Computed values

formula; space group; case; method; remark; result
Y2(AsO4)(PO4); I-4m2; -; r2SCAN meta-GGA; -; electronic permittivity by r2SCAN 3.22
K9Hg5TlTe5; P1; -; G0W0 from r²SCAN (with r²SCAN's spin-orbit coupling added); -; "computed least direct gap by G0W0 with spin-orbit coupling 2.08 eV; computed excess of the least direct gap over the band gap by G0W0 with spin-orbit coupling 0.18 eV"
Ni2RuTaRe2O11F; Amm2; -; r2SCAN meta-GGA; -; bulk modulus 213 GPa
neodymium oxide (Nd2O3); R-3c; (01-12) surface plane; r2SCAN meta-GGA; -; surface energy 1.00 J/m²
Ag4Zn4Sn3O12; R3m; -; HSE06 hybrid DFT; -; "computed band gap with spin-orbit coupling 1.76 eV; density 6.48 g/cm³; energy above competing phases 54 meV/atom"
Sr3LaSbTe3; P4/mmm; (210) surface plane; r²SCAN+rVV10; -; surface energy 0.64 J/m²
Cs2GaTaSe4S; P2_1; -; DD-r²SCANH with spin-orbit coupling; -; excess of the least direct gap over the band gap by DD-r2SCANH 0.00 eV
Zr2TiSi2; P4/mbm; (111) surface; r2SCAN meta-GGA; -; surface energy 2.13 J/m²
K7Cu6Au22; C2/m; -; r2SCAN meta-GGA; -; "density 11.22 g/cm³; energy above competing phases 51 meV/atom; cohesive energy 3.18 eV/atom; states at Fermi level 0.22 per eV per atom"
Ce2ZrO6; C2/c; -; HSE06 hybrid DFT; -; computed band gap 3.58 eV
zircon-type gadolinium chromate(V); -; -; HSE06 hybrid DFT; -; computed band gap 1.82 eV
V9Te8; Pm; -; r2SCAN meta-GGA; the magnetic order is undecided; "largest atomic moment 2.19 μB; magnetisation 0.00 T; size of the spin polarisation at Fermi level 0.00 %"
NaCa14Ru(O2)16; I4/mmm; -; r2SCAN meta-GGA; -; magnetic moment 0.10 μB per atom
rubidium lead bromide (RbPbBr3); Cmcm; -; r²SCAN+rVV10; -; volume 35.4 Å³ per atom
Ag3Sn5P6; I-42m; -; r2SCAN meta-GGA; -; volume 23.6 Å³ per atom
yttrium metaborate (YB3O6); Ibam; -; HSE06 hybrid DFT; -; computed band gap 6.91 eV